Simulation summary

Cl at an interstitial site in amorphous In-Ga-Zn oxide (In:Ga:Zn = 2:3:1 at. ratio), charge -1, as a chloride ion, with Cl bonded to Zn at 2.39 Å, In at 2.92 Å by r2SCAN (remark: a learned potential made the glass) => wavenumber of the highest harmonic normal mode of the defect in a frozen host 217 cm^-1, atoms-in-molecules (AIM) charge on that chlorine atom -0.69 e
amorphous InGaZnO4 (cooled at 270 K/ps), Zn atom (with a share of the trapped electrons; neighbours O at 1.84 and 1.98 Å; nearest metal Ga at 2.45 Å; 1.33 Å from the defect) at an O vacancy (charge 0; the missing O was bonded to 1 In, 1 Ga and 1 Zn; nearest metals Zn at 1.3 Å, Ga at 2.0 Å, In at 2.4 Å, Ga at 3.2 Å and Ga at 3.5 Å) by HSE06 on r2SCAN geometries (remark: such values missed their lab check; a learned potential made the glass) => ⁶⁷Zn NQCC (C_Q) 47.8 MHz, η<sub>Q</sub> 0.66
amorphous HfO2 with 6.7 OH per nm², reaction Hf(NMe2)4 → HfC8H24N4(H)* (in which the surface's O-H bond parts, with what it took from the surface in brackets; Hf(NMe2)4 = tetrakis(dimethylamido)hafnium) at a full inhibitor layer of butanethiol (bound by BuSH + OH* → C4H9S* + H2O; 3.3 per nm²), less one molecule per cell,, 1.19 nm² cell, gas at 10 Pa by transition-state theory on ωB97M-V//r2SCAN+rVV10 (remark: not checked against measurements; from a constrained structure, not a true saddle; one patch of a glass that a learned potential made; the product can fall back, so it assumes a further step that takes 1 s; with estimated vibrations) => log10 of the site-normalised net rate (s⁻¹) at 150 °C, parallel reactions not considered 4.0, log10 of the site-normalised net rate (s⁻¹) at 250 °C, parallel reactions not considered -0.1, log10 of the site-normalised net rate (s⁻¹) at 350 °C, parallel reactions not considered -3.4
gaseous P(CF3)3⁺, doublet, cation of: tris(trifluoromethyl)phosphine by ωB97X-D3(BJ) => q<sub>Hirshfeld</sub>(P) 0.43 e, Hirshfeld charge on each trifluoromethyl ligand 0.19 e, Hirshfeld spin density on P 0.76, Hirshfeld spin population on each trifluoromethyl ligand 0.08
molybdenum in Im-3m by PBEsol on rescaled r2SCAN geometries (remark: not checked against measurements) => ballistic conductance per cross-sectional area of the bulk crystal for [110] transport at 300 K 1.23 ×10¹⁵ S/m²
reactant-side complex (gas-phase protolysis, ZrF<sub>4</sub> + N<sub>2</sub>H<sub>4</sub> → Zr(NH<sub>2</sub>NH)F<sub>3</sub> + HF), total electron spin 0 by PBE0-D3(BJ)//ωB97X-D3(BJ) (remark: not checked against measurements) => enthalpy minus the summed enthalpies of the isolated reactants, all at 298 K -95.6 kJ mol⁻¹
interstitial H at the coincidence interface of tetragonal MoSi2(110) with bcc Ta(110), 1 solute per 1.06 nm², 3:7 surface unit cell match, twist angle 24.7°, Ta strain 1.4% and -3.1% by RPBE (remark: not checked against measurements; an idealized interface, with no sites tried inside the Ta) => E<sub>seg</sub> at the most stable site, relative to a bulk MoSi<sub>2</sub> interstitial site (negative = bound) -1.51 eV
bare GaAs(110), surface Ga atom (bonded to 2 As, and to 2 O of the adsorbate; 0.6 Å below the adsorbate-free surface's top heavy atom) beside reacted O3 (split into O2 (on As and Ga) and O (on Ga)), coverage 0.74 per nm² by r2SCAN ΔSCF on r2SCAN+rVV10 geometries (remark: its lab check passed, but had no case like this; its calibration, in a metal, may not carry over; other products may be lower) => Ga 2p3/2 BE (vs. E<sub>vac</sub> of the adsorbate-free surface, one-point calibration to experiment) 1122.38 eV
the reaction SiHN(CH3)2* → N(CH3)2* + SiH* on Si-terminated Mo3Si(110) by rev-vdW-DF2 (remark: not checked against measurements) => surface reaction energy ΔE, each adsorbate in its own cell 0.16 eV
the reaction Al(CH3)3* + RuOF4* → Al(CH3)3F* + RuOF3* on Ru(0001) by optB88-vdW//rev-vdW-DF2 (remark: this method puts whole depositions too far uphill; a bond is so stretched that an adsorbate may be little more than its pieces; a pose with a barely broken bond is lower) => surface reaction energy ΔE, each adsorbate in its own cell -1.84 eV
otherwise H-covered Si(001) with a (2×1) reconstruction, reaction BH2* + H* → BH* + H2(g) (elimination from an adsorbed fragment; the group's H leaves with the other site's H) at the two atoms of one dimer (Ge-BH2 and Ge-H), lateral cell area of 2.36 nm² by r2SCAN+rVV10 (remark: other bonds change too; the surface rearranged as it relaxed) => ZPE(TS) − ZPE(initial state of the path) -0.10 eV
(Lu, Nb) co-doped monoclinic Hf<sub>0.5</sub>Zr<sub>0.5</sub>O<sub>2</sub> (P21/c) with 12.5% Lu and 12.5% Nb on the cation sites, fully relaxed, single Hf<sub>12</sub>Zr<sub>12</sub>Lu<sub>4</sub>Nb<sub>4</sub>O<sub>64</sub> SQS by HSE06 on r2SCAN+rVV10 geometries (remark: not checked against measurements) => relative energy with respect to the ferroelectric Pca2_1 phase -51.3 meV per formula unit
initially bare β-Si3N4(10-10), after replacing 1.5 N per nm² by 3 Cl each, reaction N(surface) + 3/2 Cl2(g) → 3 Cl(surface) + 1/2 N2(g), 1.32 nm² cell by HSE06//r2SCAN+rVV10 (remark: not checked against measurements; a rebuilt layer, which a real surface needn't reach) => avg. reaction energy, zero to current coverage -7.24 eV
aluminum in Fm-3m, substitutional yttrium atom (Y<sub>Al</sub>) by RPBE + defect scattering theory => specific residual resistivity (dilute limit) 4.36 μΩ cm per at.%
Mo in place of one Si atom in the top plane of the Si-terminated TaSi2(10-12) surface, Mo relaxes off the site by RPBE on rescaled rev-vdW-DF2 geometries (remark: the same calculation in rev-vdW-DF2 missed its lab check on pure metals) => Mo_Si defect formation energy with chemical potentials from solid Mo and solid Si 2.26 eV, impurity segregation energy, E(this site) − E(same site type 4.2 Å deep) 0.21 eV
dication [Fe(C<sub>6</sub>H<sub>4</sub>NO<sub>2</sub>)(H<sub>2</sub>O)<sub>4</sub>]²⁺ in water, octahedral, sextet, ligand bound by 1 carboxyl O and 1 ring N; ligand, in any protonation state: picolinate by ωB97M-V/SMD//B3LYP-D4 with no outer waters => HOMO eigenvalue -10.360 eV, orbital energy of the possibly diffuse LUMO -2.162 eV, gas-to-solution transfer energy (continuum solvent model) -933.9 kJ mol⁻¹, molecular dipole moment referenced to the center of mass 20.84 D